First-principles data

reduced-density amorphous InGaZnO4 (ρ = 5.53 g cm⁻³), Ga atom (bonded to 4 O at 1.82 to 1.87 Å) (the higher in coupling of 2 such), quenched structure 8, no defects; DFT-r2SCAN (remark: such values missed their lab check; a learned potential made the glass); nuclear quadrupole coupling constant C_Q of ⁷¹Ga: 14.9 MHz; η (EFG): 0.58